{"compound": "rhombohedral ordered NbGa0.5Al1.5", "space_group": "R-3m", "system": "at 6 GPa", "method": "DFT-HSE06", "average DOS within approximately ±0.2 eV of the Fermi level [states/eV per atom]": 0.474}
{"compound": "trigonal Ti3Ru3C2N4", "space_group": "P3m1", "method": "DFT-r2SCAN", "formation energy per atom [eV atom⁻¹]": -0.62}